Calculated properties

niobium disulfide (NbS2), 2D sheet; DFT (PBE); mean distance to the nearest neighbour: 2.483 Å; height between the outermost atoms: 3.079 Å; lattice constant a: 3.375 Å; mean distance from the Nb site to its 6 nearest neighbours: 2.483 Å
trigonal In3PAsSb [P3m1, trigonal], shear strain of +3% between the [1-100] and [0001] directions; DFT (PBEsol); mean distance to the nearest neighbour: 2.627 Å; shortest distance from In to its first shell of neighbours: 2.547 Å; longest distance from In to its first shell of neighbours: 2.824 Å
tetragonal Sr2TiRuO6 [P4/mmm, tetragonal], fixed Ba2TiRuO6 cell; DFT (PBEsol); mean distance to the nearest neighbour: 2.131 Å; mean distance from the Sr site to its 12 nearest neighbours: 2.803 Å
orthorhombic GeSi2N4 [Imma, orthorhombic], (001) in-plane biaxial strain of +1.6%, no out-of-plane cell relaxation; DFT (PBE); mean distance to the nearest neighbour: 1.857 Å; shortest distance from Si to its first shell of neighbours: 1.807 Å; longest distance from Si to its first shell of neighbours: 1.955 Å
orthorhombic ordered Hf0.25Ti1.75N [Imm2, orthorhombic], shear strain of +0.75% between the [010] and [001] directions; DFT (PBEsol); mean distance to the nearest neighbour: 2.059 Å; shortest distance from N to its first shell of neighbours: 2.031 Å; longest distance from N to its first shell of neighbours: 2.166 Å
hexagonal sodium carbonate, (0001) in-plane biaxial strain of +4.5%, no out-of-plane cell relaxation; DFT (PBE); mean distance to the nearest neighbour: 1.741 Å; shortest distance from C to its first shell of neighbours: 1.304 Å; longest distance from C to its first shell of neighbours: 1.304 Å
SbNbP2Cl2 [P-6m2], on the lattice of SbVP2Cl2; PBE+D3(BJ); mean distance to the nearest neighbour: 2.647 Å; mean distance from the Nb site to its 6 nearest neighbours: 2.405 Å
ordered Sb2S1.5Se0.5Te, 2D sheet, uniaxially strained in-plane by +2.4%, normal to a shortest lattice vector, remaining dimensions unchanged; DFT (PBEsol); mean distance to the nearest neighbour: 2.762 Å; height between the outermost atoms: 6.875 Å; shortest distance from S to its first shell of neighbours: 2.607 Å; longest distance from S to its first shell of neighbours: 3.039 Å
orthorhombic Ti3VGe4Si4 [Imm2, orthorhombic], fixed VMo3Ge4Si4 cell; DFT (PBE); mean distance to the nearest neighbour: 2.625 Å; mean distance from the Ti site to its 10 nearest neighbours: 2.681 Å
trigonal AgSbOTe [P3m1, trigonal], fixed AgSbOSe cell; DFT (PBEsol); mean distance to the nearest neighbour: 2.407 Å; mean distance from the Te site to its first shell of neighbours: 2.692 Å
monoclinic In6Se7 [P21/m, monoclinic], (001) in-plane biaxial strain of +2.4%, no out-of-plane cell relaxation; DFT (r2SCAN); mean distance to the nearest neighbour: 2.740 Å; shortest distance from In to its first shell of neighbours: 2.642 Å; longest distance from In to its first shell of neighbours: 3.321 Å
ZrHfGe2S8 [Immm], on the lattice of ZrTiGe2S8; DFT (PBE); mean distance to the nearest neighbour: 2.423 Å; mean distance from the Hf site to its 6 nearest neighbours: 2.508 Å